First-principles data

LDA run on orthorhombic AlCa2Si(010) surface [Amm2, no. 38], 19.9 Å thick layer finished: DOS within ~0.2 eV of E_F = 0.440 states/eV per atom
PBEsol run on hexagonal Nb4B2SnAs [P-6m2, no. 187] finished: volume per atom = 15 Å³ per atom
r2SCAN run on rhombohedral GaTiF6 [R-3, no. 148], Co atom occupying a Ti lattice site, 1 out of 4 finished: total magnetization of the cell = 5 μB, highest spin magnetic moment among all atomic sites = 2.712 μB
PBEsol run on A-type lanthana, Eu atom occupying a La lattice site, 1 out of 18 finished: total magnetization of the cell = 6 μB, highest spin magnetic moment among all atomic sites = 6.047 μB